Simulation summary

GGA-PBEsol gives the band of the Si-O stretch of O bonded to Hf and Si (the lower in wavenumber of 2 such; 3 modes per cell) at the reacting site after the step O-H* + (O)2Hf(NEtMe)2* → (O)3Hf(NEtMe)* + HNEtMe (earlier: Hf(NEtMe)4 binds at O-H and loses NEtMe as HNEtMe, then the grafted group loses NEtMe as HNEtMe to another O-H) on amorphous SiO2 with 4.1 OH/nm² (1.5 nm² per periodic cell) (remark: not checked against measurements; one small patch, and a learned potential made the glass; the product may have lower forms) an IIR per cell (E ⊥ surface) of 100 km/mol.